{"compound": "MgZn2SSe2", "space_group": "I-4m2", "system": "P(Se), 1 out of 10", "method": "v2-sregTM", "net spin magnetic moment per cell [μB]": 1.001, "maximum local spin moment [μB]": 0.289}